DFT-LDA gives Rh2Ni3 [Immm] (-1.5% biaxial strain in the (100) plane) an electronic DOS in a window of about ±0.2 eV centered on the Fermi energy of 2.000 states/eV per atom and a maximum site-projected spin moment of 0.000 Bohr magnetons.

r²SCAN gives Mo2CuRh [P4/mmm, tetragonal] (cell parameters taken from Mo2IrRh) an electronic DOS in a window of about ±0.2 eV centered on the Fermi energy of 0.964 states/eV per atom, a Fermi-surface average of v_F of 3.614 10⁵ m/s, a direction-averaged ω_p of 5.748 eV, an unscreened plasma energy in the basal plane of 5.927 eV, an unscreened plasma frequency along c of 5.374 eV and a mean ρ_0 × λ over crystal directions of 7.444 10⁻¹⁶ Ω m².

WC predicts that CrB-type scandium monosilicide has an electronic DOS in a window of about ±0.2 eV centered on the Fermi energy of 0.537 states/eV per atom and a Fermi-surface average of v_F of 4.184 10⁵ m/s.

r²SCAN predicts that tricopper arsenide (Cu3As) [P6322, hexagonal] has an electronic DOS in a window of about ±0.2 eV centered on the Fermi energy of 0.418 states/eV per atom.